InGaZnO4 in the amorphous state, Ga atom (with a share of the trapped electrons; neighbours O at 1.92, 1.93, 1.95 and 2.02 Å; nearest metal Zn at 3.07 Å; 1.85 Å from the defect) at an O vacancy (charge 0; the missing O was bonded to 3 In and 1 Ga; nearest metals Ga at 1.8 Å, In at 2.0 Å, In at 2.3 Å, In at 2.6 Å and Ga at 3.6 Å) by r2SCAN (remark: such values missed their lab check; a learned potential made the glass; it may ionize in a larger cell; the sign means little, as η is near 1) -> quadrupole coupling C_Q of ⁷¹Ga 14.2 MHz, field-gradient asymmetry η 0.90